At the HSE level, manganese at an interstitial site in alpha-arsenic telluride (C2/m) (remark: this charge state isn't settled) shows a distance from the Mn atom to its nearest neighbour, Te (charge +2) of 2.85 Å and a distance from the Mn atom to its nearest neighbour, As (charge 0) of 2.51 Å.